DFT results

With r2SCAN meta-GGA, we obtain for the (001) surface of VAu5 (space group Cmmm) (ending in half a plane of Au over VAu2) a γ_surf of 1.26 J/m2.

With HSE06 hybrid DFT, we obtain for C on O's site next to Ca on Ga's site in beta-Ga2O3 (space group C2/m) a trap level Et − Ev (0/-2) of 3.68 eV and a trap depth Ec − Et (0/-2) of 0.50 eV.

Calculations on a single silicon impurity atom in Al₂La₅Ru₃ (space group I2₁3) with r2SCAN meta-GGA (remark: it replaces Al; with a chemical potential of -1.09 eV for the replaced atom) yield a solution energy relative to the elemental solute of -1.63 eV.

With r2SCAN+U, we obtain for the (100) facet of GeMnO₄ (space group Cmmm) (outermost layer O, subsurface MnGeO₂) a γ_surf of 1.33 J/m2.